Calculated properties

Pd6Zn5 (I4/mmm), spin-orbit: if heavy by r2SCAN => line resistivity at 8 nm linewidth and 300 K (square cross-section, r2SCAN with any spin-orbit coupling correction) 16.3 uOhm cm